Calculated properties

r²SCAN gives S_i diffusion in Ru2Al3 (space group No. 139) (rate-limiting saddle for diffusion confined to the (001) plane, S bonded to 3 Al and 2 Ru, with host Al atoms pushed off their ideal sites) a shortest S-Al distance of 2.02 Å, a shortest S-Ru distance of 2.10 Å, a distance of S from the nearest ideal Al site (a vacated one) of 1.18 Å and a length of S's hop of 2.18 Å.